Formula & Space group & Theory & Bulk modulus B$_0$ [GPa] \\
\hline
Rb$_2$SbB$_3$O$_8$ & P2$_1$/c, no. 14 & r2SCAN meta-GGA & 60 \\
LaPdSi3 & I4mm & r2SCAN meta-GGA & 112 \\
ZrTa$_2$B$_6$ & P6/mmm, no. 191 & r2SCAN meta-GGA & 291 \\
Y$_6$AlSi$_2$ & Immm, no. 71 & r2SCAN meta-GGA & 62 \\
Zn$_7$P$_{10}$ & Fdd2, no. 43 & r2SCAN meta-GGA & 76 \\
Mg$_3$WRh$_4$ & I4/mmm, no. 139 & r2SCAN meta-GGA & 163 \\
La$_3$AgC & C2/m, no. 12 & r2SCAN meta-GGA & 41 \\
CaLaCo$_4$Si$_2$ & P$\bar{6}$m2, no. 187 & r2SCAN meta-GGA & 92 \\
double perovskite BaLaMn$_2$O$_6$ & - & r2SCAN+U & 174 \\
Y2RuIr & Fm-3m & r2SCAN meta-GGA & 132 \\
Y3Cu9Al2 & Immm & r2SCAN meta-GGA & 106 \\
HgTaS$_2$ & R$\bar{3}$m, no. 166 & r2SCAN+rVV10 & 38 \\
ZnInAlSe$_4$ & I$\bar{4}$, no. 82 & r2SCAN+rVV10 & 44 \\
La2AgAu & Pmc21 & r2SCAN meta-GGA & 62 \\
C$_4$H$_8$B$_8$N$_2$ & C2/c, no. 15 & r2SCAN+rVV10 & 10 \\
YSe$_3$ & C2, no. 5 & r2SCAN+rVV10 & 35 \\
cubic perovskite BaNbO3 & Pm-3m & r2SCAN meta-GGA & 185 \\
Li$_2$Ca$_2$Si$_5$O$_{13}$ & P$\bar{1}$, no. 2 & r2SCAN meta-GGA & 82 \\
TiPtAl & P6$_3$/mmc, no. 194 & r2SCAN meta-GGA & 169 \\
C$_{12}$H$_{10}$O$_2$ & P$\bar{1}$, no. 2 & r2SCAN+rVV10 & 14 \\
Zr3NbS8 & R-3m & r2SCAN+rVV10 & 36 \\
Y2CoNi & Amm2 & r2SCAN meta-GGA & 68 \\
Pd$_2$PtAl & I4/mcm, no. 140 & r2SCAN meta-GGA & 198 \\
NaP$_7$ & I4$_1$/acd, no. 142 & r2SCAN meta-GGA & 18 \\
Y$_5$MgZn$_4$ & P4/mmm, no. 123 & r2SCAN meta-GGA & 59 \\
C$_6$H$_{13}$Cl$_2$NO & P$\bar{1}$, no. 2 & r2SCAN+rVV10 & 13 \\
Mg$_4$Au$_5$In & P4/mmm, no. 123 & r2SCAN meta-GGA & 89 \\
Mg$_3$In$_2$ & R$\bar{3}$m, no. 166 & r2SCAN meta-GGA & 45 \\
Y$_4$PdPt$_5$ & C2/m, no. 12 & r2SCAN meta-GGA & 127 \\
MgMnO$_2$ & R$\bar{3}$m, no. 166 & r2SCAN+U & 163 \\
SrLa$_2$SnN$_4$ & Cmcm, no. 63 & r2SCAN meta-GGA & 102 \\
K3LiP2O7 & C2221 & r2SCAN meta-GGA & 44 \\